| formula | system | method | remark | result |
|---|---|---|---|---|
| pair of neutral S and As atoms in vacuum | most stable electronic state found, E = 0 for the dissociated atoms | scalar-relativistic PBE0 | not checked against measurements | interaction energy (0.2 Å apart) 9920.1 eV; interaction energy (0.25 Å apart) 6138.7 eV; interaction energy (0.3 Å apart) 3966.9 eV; interaction energy (0.35 Å apart) 2690.5 eV; interaction energy (0.4 Å apart) 1908.5 eV; interaction energy (0.45 Å apart) 1405.2 eV |
| pair of neutral Ar and In atoms in vacuum | most stable electronic state found, E = 0 for the dissociated atoms | scalar-relativistic PBE0 | not checked against measurements | interaction energy (0.25 Å apart) 9228.7 eV; interaction energy (0.3 Å apart) 6166.9 eV; interaction energy (0.35 Å apart) 4193.8 eV; interaction energy (0.4 Å apart) 2940.1 eV; interaction energy (0.45 Å apart) 2131.4 eV; interaction energy (0.5 Å apart) 1588.2 eV |
| pair of neutral Si and Hg atoms in vacuum | most stable electronic state found, E = 0 for the dissociated atoms | scalar-relativistic MP2 | not checked against measurements | interaction energy (1.1 Å apart) 85.26 eV; interaction energy (1.2 Å apart) 54.73 eV; interaction energy (1.3 Å apart) 35.49 eV; interaction energy (1.4 Å apart) 23.08 eV; interaction energy (1.5 Å apart) 14.94 eV; interaction energy (1.6 Å apart) 9.536 eV |
| Rh–Rh pair (neutral atoms, isolated) | most stable electronic state found, E = 0 for the dissociated atoms | scalar-relativistic r2SCAN | not checked against measurements | interaction energy (0.35 Å apart) 8104.2 eV; interaction energy (0.4 Å apart) 5554.8 eV; interaction energy (0.45 Å apart) 3945.7 eV; interaction energy (0.5 Å apart) 2900.2 eV; interaction energy (0.6 Å apart) 1653.6 eV; interaction energy (0.7 Å apart) 959.4 eV |
| pair of neutral Ge and Hf atoms in vacuum | most stable electronic state found, E = 0 for the dissociated atoms | scalar-relativistic PBE0 | not checked against measurements; lacks spin-orbit coupling, which matters here | interaction energy (1.6 Å apart) 11.00 eV; interaction energy (1.8 Å apart) 2.893 eV; interaction energy (2 Å apart) -0.781 eV; interaction energy (2.2 Å apart) -2.179 eV |
| an isolated pair of neutral Mn and Cd atoms | lowest electronic state found, relative to the separate atoms | scalar-relativistic CCSD(T) | not checked against measurements | interaction energy (2.4 Å apart) 0.922 eV; interaction energy (2.6 Å apart) 0.437 eV; interaction energy (2.8 Å apart) 0.191 eV; interaction energy (3 Å apart) 0.072 eV |
| pair of neutral V and Se atoms in vacuum | most stable electronic state found, E = 0 for the dissociated atoms | scalar-relativistic LDA | not checked against measurements | interaction energy (0.25 Å apart) 8336.1 eV; interaction energy (0.3 Å apart) 5429.4 eV; interaction energy (0.35 Å apart) 3749.8 eV; interaction energy (0.4 Å apart) 2599.9 eV; interaction energy (0.45 Å apart) 1807.8 eV; interaction energy (0.5 Å apart) 1293.9 eV |
| pair of neutral I and Xe atoms in vacuum | most stable electronic state found, E = 0 for the dissociated atoms | scalar-relativistic LDA | not checked against measurements | interaction energy (0.8 Å apart) 804.5 eV; interaction energy (0.9 Å apart) 519.5 eV; interaction energy (1 Å apart) 340.6 eV; interaction energy (1.1 Å apart) 230.2 eV; interaction energy (1.2 Å apart) 159.6 eV; interaction energy (1.3 Å apart) 112.7 eV |
| pair of neutral Ti and Ag atoms in vacuum | most stable electronic state found, E = 0 for the dissociated atoms | scalar-relativistic LDA | not checked against measurements | interaction energy (2 Å apart) -0.948 eV; interaction energy (2.2 Å apart) -1.968 eV; interaction energy (2.4 Å apart) -2.319 eV |
| an isolated pair of neutral Y and Ba atoms | lowest electronic state found, relative to the separate atoms | scalar-relativistic LDA | not checked against measurements | interaction energy (1.4 Å apart) 60.88 eV; interaction energy (1.5 Å apart) 41.91 eV; interaction energy (1.6 Å apart) 28.81 eV; interaction energy (1.8 Å apart) 13.11 eV; interaction energy (2 Å apart) 5.504 eV; interaction energy (2.2 Å apart) 1.828 eV |
| pair of neutral I and Tl atoms in vacuum | most stable electronic state found, E = 0 for the dissociated atoms | scalar-relativistic Hartree-Fock | not checked against measurements | interaction energy (0.9 Å apart) 598.8 eV; interaction energy (1 Å apart) 381.0 eV; interaction energy (1.1 Å apart) 244.4 eV |
| pair of neutral He and Ne atoms in vacuum | most stable electronic state found, E = 0 for the dissociated atoms | scalar-relativistic CCSD(T) | the same calculation in r2SCAN missed its lab check on noble gases' repulsion below 80 eV | interaction energy (0.25 Å apart) 328.8 eV; interaction energy (0.3 Å apart) 217.7 eV; interaction energy (0.35 Å apart) 150.6 eV; interaction energy (0.4 Å apart) 108.7 eV; interaction energy (0.45 Å apart) 81.87 eV; interaction energy (0.5 Å apart) 64.30 eV |